Q: What does DFT-r2SCAN give for HfAuGa (P-6m2)?
A: The minimum Au–Ga interatomic distance is 2.55 Å, the minimum Hf–Ga interatomic distance is 2.86 Å and the minimum Hf–Au interatomic distance is 2.87 Å.

Q: What does r2SCAN+rVV10 give for UO2(OH)2 (Cmce)?
A: The minimum O–H interatomic distance is 0.98 Å and the minimum U–O interatomic distance is 1.79 Å.

Task: estimate the DFT-r2SCAN result for LaPtSbO<sub>6</sub> (P312).
Answer: minimum Sb–O interatomic distance 2.00 Å, minimum Pt–O interatomic distance 2.02 Å and minimum La–O interatomic distance 2.44 Å

Task: estimate the DFT-r2SCAN result for In<sub>3</sub>TaO<sub>7</sub> (P-1).
Answer: minimum Ta–O interatomic distance 1.93 Å and minimum In–O interatomic distance 2.05 Å

Task: estimate the r2SCAN+rVV10 result for SrAu2SiS4 (I222).
Answer: minimum Si–S interatomic distance 2.15 Å, minimum Au–S interatomic distance 2.33 Å and minimum Sr–S interatomic distance 3.03 Å

Task: estimate the DFT-r2SCAN result for Ba<sub>2</sub>CuSi<sub>2</sub>O<sub>7</sub> (P-42<sub>1</sub>m).
Answer: minimum Si–O interatomic distance 1.60 Å, minimum Cu–O interatomic distance 1.95 Å and minimum Ba–O interatomic distance 2.64 Å

Q: What does DFT-r2SCAN give for L12 LaPb3 (Pm-3m)?
A: The minimum La–Pb interatomic distance is 3.50 Å.

Task: estimate the r2SCAN+U result for FePdSbO<sub>6</sub> (P-31c).
Answer: minimum Sb–O interatomic distance 1.99 Å, minimum Pd–O interatomic distance 2.00 Å and minimum Fe–O interatomic distance 2.06 Å

Q: What does DFT-r2SCAN give for rock-salt YbO?
A: The minimum Yb–O interatomic distance is 2.39 Å.

Task: estimate the DFT-r2SCAN result for LaSiO<sub>3</sub>F (P-62c).
Answer: minimum Si–O interatomic distance 1.59 Å and minimum La–F interatomic distance 2.43 Å

Task: estimate the r2SCAN+rVV10 result for Y<sub>2</sub>(CO<sub>3</sub>)<sub>2</sub>(C<sub>2</sub>O<sub>4</sub>)·2H<sub>2</sub>O (Cmcm).
Answer: minimum H–O interatomic distance 0.98 Å, minimum C–O interatomic distance 1.25 Å and minimum Y–O interatomic distance 2.33 Å

Task: estimate the r2SCAN+rVV10 result for W3Se2S4 (P-6m2).
Answer: minimum W–S interatomic distance 2.42 Å and minimum W–Se interatomic distance 2.51 Å

Task: estimate the DFT-r2SCAN result for AgZnRhF<sub>6</sub> (P-31c).
Answer: minimum Rh–F interatomic distance 1.99 Å, minimum Zn–F interatomic distance 2.04 Å and minimum Ag–F interatomic distance 2.43 Å

Q: What does r2SCAN+rVV10 give for MgAl<sub>2</sub>Se<sub>2</sub>S<sub>2</sub> (R-3m)?
A: The minimum Al–S interatomic distance is 2.16 Å, the minimum Al–Se interatomic distance is 2.45 Å and the minimum Mg–S interatomic distance is 2.57 Å.

Task: estimate the DFT-r2SCAN result for Li<sub>4</sub>NCl (R-3m).
Answer: minimum Li–N interatomic distance 1.90 Å and minimum Li–Cl interatomic distance 2.51 Å

Task: estimate the DFT-r2SCAN result for Li6CuB4O10 (P-1).
Answer: minimum B–O interatomic distance 1.34 Å, minimum Li–O interatomic distance 1.89 Å and minimum Cu–O interatomic distance 1.94 Å